First-principles data

Formula & Symmetry & Case & Theory & Remark & Result \\
\hline
La$_{2}$W$_{4}$SiGe$_{3}$C$_{2}$ & I4mm, #107 & +1.6% [110] uniaxial strain & DFT (PBEsol) & - & lowest optical phonon at the zone centre (negative if imaginary) 74.58 cm⁻¹ \\
CuGe2Sb2As & Cm & - & hybrid DFT (HSE06) & - & energy of mixing from CuGe2As3 and CuGe2Sb3 in the Imm2 structure -9.756 meV/atom \\
PdSn & P6$_{3}$/mmc, #194 & - & PET-MAD-S 1.6 (machine-learned potential) & without LO-TO splitting & top optical phonon 209 cm-1 \\
HfMoSi2C4 & P3m1 & - & DFT (PBEsol) & without LO-TO splitting & top optical phonon 749 cm-1 \\
CsZnSbBr$_{6}$ & P312, #149 & - & SCAN+rVV10 & doubtful & hole mass (harmonic mean over directions) 4.901 m_e \\
Zn$_{2}$Ga$_{2}$O$_{5}$ & R3m, #160 & under biaxial strain of -3% in the (10$\bar{1}$0) plane & hybrid DFT (HSE06) & - & lowest optical phonon at the zone centre (negative if imaginary) 60.23 cm⁻¹ \\
Cu5In & C2/m & +3% biaxial strain in the (001) plane, other dimensions held & DFT (r2SCAN) & without LO-TO splitting & top optical phonon 211 cm-1 \\
TiAl$_{3}$Co$_{4}$ & Im$\bar{3}$m, #229 & - & PET-OMat-S (machine-learned potential) & - & energy of formation -0.58 eV/atom \\
Mg$_{2}$RuSn & P6$_{3}$/mmc, #194 & - & MACE-MPA-0 (machine-learned potential) & - & elastic constant C44 33.23 GPa; Poisson's ratio (Hill average) 0.324; longitudinal speed of sound in a polycrystal 4.548 km/s; transverse speed of sound in a polycrystal 2.320 km/s; elastic Debye temperature 286.2 K \\
Cd3S2Se & Immm & - & DFT-LDA & - & energy of formation -0.55 eV/atom \\
TaNi$_{2}$Cu & Pmmm, #47 & - & hybrid DFT (HSE06) & - & energy of formation -0.05 eV/atom \\
ThCs$_{2}$Br$_{5}$I & #107 & - & DFT (PBEsol) & - & volume 40.0 Å³/atom \\